Simulation summary

At the r2SCAN+SOC level, Fr2BaCl4 (space group I4/mmm) shows a formation energy of -2.4 eV/atom. At the TASK level, orthorhombic La₂WN₄ (space group Fddd) shows a calculated smallest direct gap of 2.616 eV.